DFT results

ordered MgS0.25Se0.75 (Pmm2) was studied in r2SCANh, where its computed min. direct gap equals 3.892 eV.